Simulation summary

Within rev-vdW-DF2, the band of the Si-O stretch of OH bonded to Si (mixed with the motion of the slab's own bonds; the 3rd highest in wavenumber of 3 such; one mode per cell) at the reacting site after the step O-H* + HfCl4 → O-HfCl3* + HCl on amorphous SiO2 with 4.1 OH per nm² (1.5 nm² cell) (remark: not checked against measurements; one small patch, and a learned potential made the glass; the product may have lower forms) is found to have an infrared band strength per cell for out-of-plane polarisation of 4.2 km/mol.

Within rev-vdW-DF2, the band of the wag of BH2 bonded to Si (one mode per cell) at the reacting site after the step BH3(g) → BH2* + H* (at two neighbouring top atoms (bare Si and bare Si)) on otherwise H-passivated (111) surface of Si (cell area 1.2 nm²) (remark: not checked against measurements; the product may have lower forms) is found to have an infrared band strength per cell for out-of-plane polarisation of 2.8 km/mol.

The band of the Si-N stretch of NH2 bonded to Hf and Si (the lower in wavenumber of 2 such; one mode per cell) at the reacting site after the step N-H* + N-Hf(NH2)3* → (N)2Hf(NH2)2* + NH3 (earlier: HfCl4 binds at N-H and loses Cl as HCl, then NH3 replaces the grafted group's Cl with NH2, releasing HCl (three times)) on β-Si3N4(0001) with 6.0 NH2 and 6.0 NH per nm² (1.5 nm² cell) was studied in PBEsol (remark: not checked against measurements; the product may have lower forms; rough, from few k-points), where its sum of the two in-plane components of the infrared intensity per cell equals 2.7 km/mol.

The band of the bend of OH bonded to Ga and In (the higher in wavenumber of 2 such; one mode per cell) at the reacting site after the step O-H* + O-Si(SiCl3)Cl2* → (O)2Si(SiCl3)Cl* + HCl (earlier: Si2Cl6 binds at O-H and loses Cl as HCl; SiCl3 = trichlorosilyl) on amorphous InGaZnO₄ with 6.9 OH/nm² (cell area 1.2 nm²) was studied in PBEsol (remark: not checked against measurements; one small patch, and a learned potential made the glass; another conformer than in r2SCAN+rVV10; a dipole slope is far from the other methods'; the product may have lower forms), where its infrared band strength per cell for out-of-plane polarisation equals 4.1 km/mol.

Within r2SCAN+rVV10, the band of the in-plane vibration of H bonded to three Ru (the higher in wavenumber of 2 such; one mode per cell) at the reacting site after the step RuCp2 → C10H9Ru* + H* (RuCp2 dissociates at a C-H bond of a ring) on Ru(0001), with a quarter layer of O in hcp hollows (2×2) (1.0 nm² cell) (remark: not checked against measurements; the product may have lower forms) is found to have an infrared band strength per cell for out-of-plane polarisation of 0.1 km/mol.